formula; symmetry; functional; result
K3Li2Be6F17; R3; r2SCAN meta-GGA; magnetic moment per atom 0.0 μB per atom
La2Pt3Bi; R-3m; DFT (PBE); heat of formation -0.8 eV atom⁻¹
YHfNbO6; Pc; DFT (PBE); V/N 12 A^3/atom
SnTe2S6; R-3; r2SCAN+rVV10; heat of formation -0.1 eV atom⁻¹
CrZnAsSe; P3m1; r2SCAN meta-GGA; "mass per unit volume 5.68 g/cm^3; formation energy ΔEcp relative to the most competing phases 171 meV atom⁻¹; crystal binding energy relative to isolated atoms 3.05 eV atom⁻¹; total density of states (TDOS) at EF 0.18 per eV per atom"
MnSiN2; P41212; r2SCAN meta-GGA; magnetic moment per atom 0.0 μB per atom
L12 Mn3Rh; Pm-3m; r2SCAN meta-GGA; heat of formation -0.3 eV atom⁻¹
AuSi2P3; Imm2; r2SCAN meta-GGA; magnetic moment per atom 0.0 μB per atom